Computed values

W (tungsten) in Im-3m, cubic, W interstitial at the 1/2⟨111⟩ edge dislocation, b = 1/2⟨111⟩, ξ ∥ ⟨112⟩, (110) glide plane, defect repeated periodically every 7.7 Å along the line by RPBE on PBEsol geometries (remark: the same calculation in r2SCAN missed its lab check; may not be converged with the cell's size) => segregation energy to the dislocation, sign chosen so that positive means attraction 8.85 eV
co-substituted Mg/Hf pair on two Ga sites at the 180° ferroelectric domain wall parallel to (10-10) in wurtzite GaN, IDB* (zigzag) domain wall, defect charge 0, positions (0.333, 0.667, 0) and (-0.667, -0.333, 0) in units of the non-polar parent lattice vectors, 99 Å² of wall per defect by r²SCAN+rVV10 => distance from Hf to its nearest bonded neighbor in the preferred domain 1.99 Å, Bader atomic charge of Hf in the domain where it is most stable 2.33 e
α-cristobalite SiO2(101) with a single-silanol density of 4.9 nm⁻², band of the rock of CH3 bonded to O (4 modes per cell) at the reacting site after the step O-H* + Si(nPr)(OMe)3 → O-Si(nPr)(OMe)2* + MeOH, slab model with a cell area of 1.6 nm² by r²SCAN+rVV10 (remark: such values missed their lab check in r2SCAN+rVV10; the product may have lower forms) => lower end of the band's harmonic frequency range 1173 cm-1, max. harmonic freq. in the band 1209 cm-1
c-silicon, C_Si–In_Si, charge -1, C3v symmetry, atom: the defect's C, with 3 Si and 1 In as neighbours by r2SCAN meta-GGA => on-site IFC along the stiffest principal axis (rest of the lattice fixed) 16.7 eV/Å², middle eigenvalue of the on-site force-constant matrix with all other atoms held fixed 16.4 eV/Å², smallest eigenvalue of the on-site force-constant matrix with all other atoms held fixed 10.9 eV/Å²
hydroxylated monoclinic ZrO2(-111), with 4.5 bridging OH per nm², reaction MoCl5 → MoCl4* + Cl* at a full inhibitor layer of trimethoxy(propyl)silane (bound by Si(nPr)(OMe)3 + H* → SiC5H13O2* + CH4O; 2.3 per nm²), 1.33 nm² cell, gas at 10 Pa by transition-state theory on rev-vdW-DF2//r²SCAN+rVV10 (remark: not checked against measurements; a higher saddle may lie on the way; a surface atom is drawn up, over an unknown barrier; from a constrained structure, not a true saddle; other bonds change too; with estimated vibrations) => log10 k_r (reverse reaction, k_r in s⁻¹) at 400 °C -4.9
antipolar orthorhombic (Pbca) ZrO2 with La on 12.5% of the cation sites and compensating vacancies on 3.12% of the O sites, with the dopants clustered on neighbouring sites, fully relaxed Zr28La4O62 supercell by r2SCAN meta-GGA (remark: not checked against measurements; the polar phase is strongly distorted) => ΔE relative to the polar Pca2_1 phase -13.0 meV per formula unit
fluorite-type CoSi2 in Fm-3m, Pt migration by the vacancy mechanism, path: the lowest for long-range travel, on Co's site, paired with a vacancy of Co by RPBE (remark: a rival form or path lies close; not checked against measurements) => pressure derivative of the migration barrier, dE_m/dP 7.1 Å^3, rate of change of the diffusion barrier with equibiaxial tensile strain in the (001) plane, lowest value over orientations -87 meV/%, maximum ∂E_m/∂ε_biax over orientations, (001) plane, tensile strain positive 2 meV/%, min. dE_m/dε over orientations (uniaxial stress ∥ [100], tensile ε > 0) -53 meV/%, maximum strain derivative of the migration barrier over orientations, uniaxial stress along [100] (tensile strain positive) 1 meV/%
gas-phase dissociation CH2C≡CH⁻ → C2H + CH2⁻, parent molecule: propargyl radical by ωB97M-V//ωB97X-D3(BJ) (remark: not checked against measurements) => reaction energy for dissociation at 0 K 6.71 eV
an isolated pair of neutral Na and Pb atoms, lowest electronic state found, positive if the Pb end is positive by scalar-relativistic r²SCAN => μ(R = 0.6 Å) 2.12 D, μ(R = 0.7 Å) 2.27 D, μ(R = 0.8 Å) -0.48 D, μ(R = 0.9 Å) -2.79 D, μ(R = 1 Å) -4.05 D, μ(R = 1.1 Å) -0.62 D
a-Ga-Zn-O (cation ratio Ga:Zn = 1:1), O atom (bonded to 2 Ga; to 2 Ga and 1 Zn without the defect; 1.69 Å from the defect) at interstitial H (charge -1; as a hydroxyl; nearest metals Zn at 2.3 Å, Ga at 2.3 Å, Ga at 2.5 Å, Ga at 3.2 Å and Zn at 3.3 Å) by HSE06 on r²SCAN geometries (remark: such values missed their lab check; a learned potential made the glass; it may ionize in a larger cell; metals trap two of the electrons, and in HSE06 such forms are almost never as stable as charge +1; includes a lasting rearrangement of the glass; the sign means little, as η is near 1) => oxygen-17 quadrupolar coupling C_Q -4.19 MHz
F-43m SiGe with [B_Ge] = 1.5×10²¹ cm⁻³ (6.25% of Ge sites), atomically ordered alloy, neutral dopants on a regular lattice, r2SCAN cell of the dopant-free crystal, SOC off by TASK on r²SCAN geometries (remark: the same calculation in HSE06 missed its lab check) => calculated band gap change of the undoped host at the same hole concentration in a jellium background 0.035 eV, m*_opt (undoped host + jellium, same hole concentration) 0.322 m0, unscreened plasma frequency ħω_p (undoped host, same hole density, compensating jellium) 2.50 eV
ZnInGaO4 (indium gallium zinc oxide) in R3m, rhombohedral, Au_i center by r2SCAN meta-GGA (remark: the guest may have taken a host atom's site) => nearest-neighbour distance d_NN of Au (neighbour: O), charge +3 1.98 Å